Calculations on a Pca2_1 Hf0.5Zr0.5O2 (101) slab in vacuum (8 cation layers) (polar c axis, alternating Hf/Zr planes, 3 × (O → NH) per 37 Å² surface cell on each side) with r²SCAN+rVV10 (remark: not checked against measurements; it may have no barrier to the lower form; only metastable) yield an average bond length in cation layer 1 from the positive polar surface of 2.103 Å, an average bond length in cation layer 2 from the positive polar surface of 2.137 Å, an average bond length in cation layer 3 from the positive polar surface of 2.136 Å, an average bond length in cation layer 4 from the positive polar surface of 2.133 Å, an average bond length in cation layer 5 from the positive polar surface of 2.120 Å and an average bond length in cation layer 6 from the positive polar surface of 2.137 Å.
With r²SCAN+rVV10, we obtain for an isolated slab with 8 metal-atom layers built from bulk P42/nmc HfO2 in the (112) orientation (HCl adsorbed on both surfaces at 3 per 36 Å² each, indexed to lattice parameters 3.6, 3.6 and 5.2 Å) (remark: not checked against measurements; it may have no barrier to the lower form; only metastable) an average bond distance in metal layer 1 counting inward from the surface (mean of top and bottom) of 2.241 Å, an average bond distance in metal layer 2 counting inward from the surface (mean of top and bottom) of 2.120 Å, an average bond distance in metal layer 3 counting inward from the surface (mean of top and bottom) of 2.177 Å and an average bond distance in metal layer 4 counting inward from the surface (mean of top and bottom) of 2.139 Å.
Calculations on a free-standing (010) film of 6 cation layers cut from monoclinic (P21/c) ZrO2 (with 1 HCl taken up on each face per 27 Å² cell) with r²SCAN+rVV10 (remark: not checked against measurements) yield an average bond distance in metal layer 1 counting inward from the surface (mean of top and bottom) of 2.175 Å, an average bond distance in metal layer 2 counting inward from the surface (mean of top and bottom) of 2.139 Å and an average bond distance in metal layer 3 counting inward from the surface (mean of top and bottom) of 2.143 Å.
Calculations on a freestanding (11-20)-oriented film of wurtzite GaN (P63mc, 3 cation layers thick) (bare surfaces) with r²SCAN+rVV10 (remark: not checked against measurements) yield an average bond distance in metal layer 1 counting inward from the surface (mean of top and bottom) of 1.880 Å and an average bond distance in metal layer 2 counting inward from the surface (mean of top and bottom) of 1.953 Å.